First-principles data

With PET-OMAD-S (machine-learned potential), we obtain for Ca3Hg2P4 [C2/m, monoclinic] a Debye temperature from elastic constants of 281.8 K.

Calculations on a neutral magnesium vacancy (VMg) (site 2 of 2) in Mg2AlBiO6 [R3, rhombohedral] (supercell of 40 atoms) with r2SCAN+rVV10 yield a total spin magnetic moment of the cell of 2 μ_B and a highest spin moment of any atom of 0.411 μ_B.

Calculations on Cr2Co3Ir3 [Fmmm] with DFT-PBEsol (remark: doubtful) yield a Hill-averaged Poisson ratio of 0.193, a longitudinal sound velocity v_l (polycrystalline) of 5.845 km s⁻¹, a speed of sound (shear waves, polycrystal) of 3.605 km s⁻¹ and a Debye temperature from elastic constants of 516.7 K.

With DFT (LDA), we obtain for the (100) Mg2C3 surface [C2/m, monoclinic] (9.3 Å thick film) a calculated lowest direct band-gap energy E_dir of 0.989 eV.

Calculations on the (010) TaW2Mo surface [Immm, orthorhombic] (8.9 Å thick film) with vdW-DF3-opt1 yield a workfunction of 4.80 eV.

Calculations on the (110) surface of BiTeS [C2/m] (4.1 Å film) with DFT-r2SCAN (remark: doubtful: it includes the strain energy of another functional's geometry) yield a surface energy γ of 0.21 J m-2.

Calculations on Ba2UMnO6 [Fm-3m, cubic] with DFT-PBEsol yield a mean atomic volume of 14.6 Å³/atom.

Calculations on the (010) SrRu2Ge2 surface [Fddd, orthorhombic] (7.8 Å thick film) with DFT-PBEsol yield a surface energy γ of 1.71 J m-2.